Q: What does r2SCAN meta-GGA give for InHoNdLi (No. 216) (remark: 4f moments left out; the magnetic order is undecided)?
A: The net magnetic moment is 0.08 μB/atom.

Task: estimate the r2SCAN meta-GGA result for La3N2 (No. 71) (remark: the magnetic order is undecided).
Answer: net magnetic moment 0.07 μB/atom

Q: What does r2SCAN+rVV10 give for Na3TeCl (No. 221)?
A: The net magnetic moment is 0.00 μB/atom.

Task: estimate the r2SCAN+rVV10 result for ScTe (P4/nmm).
Answer: net magnetic moment 0.00 μB/atom

Task: estimate the HSE06 hybrid DFT result for Ga2CdSiAs4 (No. 121).
Answer: net magnetic moment 0.00 μB/atom

Q: What does rev-vdW-DF2 give for SnCa3Ge2Te6 (No. 6)?
A: The net magnetic moment is 0.00 μB/atom.

Task: estimate the r2SCAN+rVV10 result for LiLaPo2 (P-3m1).
Answer: net magnetic moment 0.00 μB/atom

Q: What does r2SCAN meta-GGA give for RbHSe (P21/m)?
A: The net magnetic moment is 0.00 μB/atom.

Task: estimate the r2SCAN+rVV10 result for CeNCl (P4/nmm).
Answer: net magnetic moment 0.00 μB/atom

Task: estimate the r2SCAN+rVV10 result for Sr2PbO3 (C2).
Answer: net magnetic moment 0.00 μB/atom

Q: What does r2SCAN+rVV10 give for HfCuKSe3 (No. 63)?
A: The net magnetic moment is 0.00 μB/atom.

Task: estimate the r2SCAN meta-GGA result for TaSeS (Pm).
Answer: net magnetic moment 0.00 μB/atom

Task: estimate the r2SCAN+rVV10 result for Pd2CaP2 (No. 139).
Answer: net magnetic moment 0.00 μB/atom

Q: What does rev-vdW-DF2 give for ordered Mg0.25Cd0.75Se (No. 121)?
A: The net magnetic moment is 0.00 μB/atom.

Q: What does r2SCAN meta-GGA give for NiAs-type platinum monobismuthide?
A: The net magnetic moment is 0.00 μB/atom.

Q: What does DFT (PBEsol) give for AuLi5N2 (No. 164)?
A: The net magnetic moment is 0.00 μB/atom.

Q: What does r2SCAN meta-GGA give for CuCaAs (No. 194)?
A: The net magnetic moment is 0.00 μB/atom.

Q: What does r2SCAN meta-GGA give for Sn4BaTe5 (No. 87)?
A: The net magnetic moment is 0.00 μB/atom.

Task: estimate the r2SCAN+D4 result for CuLi5I6 (No. 157).
Answer: net magnetic moment 0.00 μB/atom

Task: estimate the r2SCAN meta-GGA result for Ir4RbGe3 (No. 123).
Answer: net magnetic moment 0.00 μB/atom

Q: What does DFT (PBE) give for SnRh2Ca (No. 225)?
A: The net magnetic moment is 0.00 μB/atom.

Task: estimate the r2SCAN meta-GGA result for Yb2BaSiO5 (No. 140).
Answer: net magnetic moment 0.00 μB/atom

Task: estimate the r2SCAN meta-GGA result for sodalite-type Al6Cd4O12S.
Answer: net magnetic moment 0.00 μB/atom

Task: estimate the r2SCAN meta-GGA result for TaRbB6O12 (No. 167).
Answer: net magnetic moment 0.00 μB/atom